DFT results

## Ni2AuSn [P42/mmc]
DFT-PBEsol results
remark: doubtful: it includes the strain energy of another functional's geometry
formation enthalpy: -0.09 eV atom⁻¹

## tetragonal C1 N2 Nb2 Ta1 [I4mm]
DFT (r2SCAN) results
formation enthalpy: -1.00 eV atom⁻¹

## rhombohedral C1 Ca2 Si3 [R32]
rSCAN results
remark: doubtful: it includes the strain energy of another functional's geometry
formation enthalpy: -0.13 eV atom⁻¹

## triclinic Sb4 Se1 Te5 [P1]
r2SCAN+D3(BJ) results
formation enthalpy: -0.15 eV atom⁻¹